At the PBEsol level, a neutral C vacancy in α-Ta2C (P-3m1) (27-atom cell, C-rich) (remark: doubtful) shows a formation energy of 3.11 eV.
According to PBEsol, the (100) surface of FeB-type HfSi (d_slab = 13.8 Å) (remark: doubtful: it includes the strain energy of another functional's geometry) has a surface energy of 2.66 J/m².
According to PBEsol, AlB2-type NbB2 (P6/mmm) (under +1.2% of biaxial strain in the (0001) plane) has a density of states within about 0.4 eV of the Fermi level of 0.318 states/eV per atom.
At the PBEsol level, a (0001)-cut slab of Al (thickness ≈ 7 Å, Ag substituted for the outermost Al) (remark: doubtful) shows a density of states within about 0.2 eV of the Fermi level of 0.509 states/eV per atom.
According to PBE+D3(BJ), the (010) surface of ordered Mg₀.₂₅Zn₀.₇₅O (Amm2, #38) (d_slab = 7.9 Å) (remark: doubtful: it includes the strain energy of another functional's geometry) has a surface energy of 2.81 J/m².
At the HSE06 level, lead-tin yellow type I (Pb₂SnO₄) (P4₂/mbc, #135) shows a theoretical widest gap near the Fermi level of 3.118 eV and a theoretical gap between filled and empty levels of 3.118 eV.
According to LDA, the (11-20) surface of ordered AlP₀.₅As₀.₅ (R3m, #160) (d_slab = 17.8 Å) has an ionization energy of 5.51 eV.
At the r2SCAN level, Nb₂O₅ (Pbam, #55) shows a density of 3.679 g/cm³, a lattice constant c of 3.543 Å and a mean distance from Nb to its 5 nearest neighbours of 1.928 Å. As measured, Nb2O5 (phase not stated) has a density of 4.6 g/cm³ (given as specific gravity).
According to PET-OMAD-S (machine-learned potential), a neutral Zr vacancy (V_Zr) (6-fold site) in Zr₃Ta₃Al₂C₄ (P-3m1, #164) (36-atom supercell, referenced to the pure elements) has a formation energy of 6.23 eV.
According to PBE, the (110) surface of LiSn (P2/m, #10) (d_slab = 5.4 Å) has a surface energy of 0.41 J/m².
According to r2SCAN, the (110) surface of LiH (Fm-3m) (8.5 Å film) has an ionization energy of 4.64 eV.
According to PBE, the (100) surface of RuNiSi₂ (P2₁, #4) (d_slab = 9.1 Å) (remark: doubtful: it includes the strain energy of another functional's geometry) has a surface energy of 2.40 J/m².
According to LDA, ordered LiZnAs₀.₂₅P₀.₇₅ (P-43m, #215) has a volume of 15.2 Å³ per atom.
According to r²SCAN+D3(BJ)+SOC, the (110) surface of GaTaO₄ (I4₁/amd, #141) (d_slab = 6.8 Å) has an ionization energy of 7.91 eV.
According to PBEsol, the (110) surface of ordered W₀.₆Mo₀.₄ (C2/m, #12) (d_slab = 4.2 Å) has a density of states within about 0.2 eV of the Fermi level of 1.021 states/eV per atom.
According to BLYP, a neutral Ti-on-Zr antisite (Ti_Zr) in ordered Hf₀.₂₅Ti₀.₂₅Zr₀.₅O₂ (I-42m, #121) (48-atom supercell, referenced to the pure elements) (remark: doubtful: it includes the strain energy of another functional's geometry) has a formation energy of 1.07 eV.